Calculated properties

PBE0 gives calcium magnesium palladium oxide (Ca<sub>7</sub>Mg<sub>4</sub>PdO<sub>12</sub>) [Cm] (without spin polarization) a theoretical electronic band gap of 3.68 eV.
DFT-HSE06 predicts that nickel tin fluoride (NiSnF<sub>4</sub>) [C2/c] has a maximum atomic magnetic moment μ<sub>max</sub> of 1.76 Bohr magnetons, a saturation magnetisation μ_0M_s of 0.00 T and an energy of the lowest non-ferromagnetic order relative to the ferromagnetic state of -14 meV per magnetic atom.
DFT-r2SCAN predicts that intermetallic TiFeAl [Amm2] has a maximum atomic magnetic moment μ<sub>max</sub> of 2.45 Bohr magnetons, a saturation magnetisation μ_0M_s of 0.29 T and a magnitude of the spin polarization at the Fermi level of 2 %.
r2SCAN+D4 predicts that the (0001) surface plane of Ti<sub>2</sub>PTe<sub>2</sub> [R-3m] has a surface energy γ of 0.15 J/m².